{"formula": "amorphous InGaZnO4 (cooled at 270 K/ps)", "case": "Ga atom (bonded to 5 O; 2.58 Å from the defect) at interstitial H (charge -1; as a hydroxyl; nearest metals Ga at 2.2 Å, Ga at 2.3 Å, Ga at 2.6 Å, Zn at 2.7 Å and Ga at 2.8 Å)", "xc": "r2SCAN", "remark": "such values missed their lab check; a learned potential made the glass; metals trap two of the electrons, and in HSE06 such forms are almost never as stable as charge +1; includes a lasting rearrangement of the glass", "quadrupole coupling C_Q of ⁷¹Ga [MHz]": -21.5, "field-gradient asymmetry η": 0.76}